Computed values

Compound & Functional & Interface energy [J/m²] \\
\hline
WGe2 on a Si(111) substrate & r²SCAN & 0.998 \\
Bi on an In2AsP(001) substrate & r²SCAN & 0.521 \\